Compound	Space group	Case	Method	Largest paramagnetic-state d-shell local moment at long times [Bohr magnetons]	Largest equal-time local magnetic moment of any d shell [Bohr magnetons]
NbWV2S8	P3m1	Y substituting for Nb, 1 in 4	PBEsol+DMFT	0.541	1.829
stannite Cu₂ZnGeSe₄	-	Pd-on-Cu substitution, 1 of 8 replaced	PBEsol+DMFT	0.023	0.462
rhombohedral Ti₄CrN₅	R3̄m	neutral vacancy on the Ti sublattice (site 1 of 2), cell size N_atoms = 40	PBEsol+DMFT	2.016	2.499
tetragonal Sr₃Ta₂O₇	I4/mmm	Nb-on-Ta substitution, 1 of 4 replaced	PBEsol+DMFT	0.533	1.642